Calculated properties

Task: estimate the DFT (PBEsol) result for Cu6SnWSe4S4 (Imm2, #44) ((010) in-plane biaxial strain of +2.4%, no out-of-plane cell relaxation) (remark: doubtful: the gap is so narrow that the bands may be crossed or inverted).
Answer: calculated bandgap energy 0.06 eV

Q: What does r2SCAN meta-GGA give for HfNbPd4 (Pmmm)?
A: The average DOS within approximately ±0.2 eV of the Fermi level is 0.386 states/eV per atom, the polarization-averaged intraband plasma energy is 4.122 eV and the direction-averaged ρλ is 17.26 10⁻¹⁶ Ω m².